Simulation summary

With r²SCAN, we obtain for NaSr₅Si₂Bi [#44] a calculated density of 3.53 g/cm^3, an E_hull (compound itself excluded from the hull) of 57 meV/atom and an atomisation energy per atom of 2.99 eV atom⁻¹. Calculations on lanthanum lutetium yttrium oxide (La₂LuYO₆) [#14] with GGA-PBE yield a calculated density of 6.96 g/cm^3, an E_hull (compound itself excluded from the hull) of 25 meV/atom and an atomisation energy per atom of 7.02 eV atom⁻¹.